{"compound": "two-atom system of uncharged Ge and Ta in free space", "system": "lowest electronic state found, relative to the separate atoms", "method": "scalar-relativistic r²SCAN", "remark": "not checked against measurements; lacks spin-orbit coupling, which matters here", "interaction energy at a separation of 1 Å [eV]": 175.5, "interaction energy at a separation of 1.1 Å [eV]": 110.2, "interaction energy at a separation of 1.2 Å [eV]": 69.61, "interaction energy at a separation of 1.3 Å [eV]": 44.10, "interaction energy at a separation of 1.4 Å [eV]": 27.92, "interaction energy at a separation of 1.5 Å [eV]": 17.26}